Simulation summary

At the HSE06 level, an As dangling bond (backed by one As, one Ga and one In) with added O near the interface of Al2O3 on As-terminated In0.5Ga0.5As(001) (0.9 Å into the In0.5Ga0.5As from interface 1, the upper As-terminated (001) face of In0.5Ga0.5As against Al2O3) (remark: one site in one model; the site was built around H, so may be tight; a lower structure may be missing; the passivant also bonds to other atoms; not checked against measurements) shows an energy gain on capture of a free O atom (positive if bound) without change of the charge state +1 of 4.57 eV, an energy gain on capture of a free O atom (positive if bound) without change of the charge state -1 of 5.46 eV and an O binding energy Eb (free-atom reference, positive if bound, EF at In0.5Ga0.5As midgap) of 5.46 eV.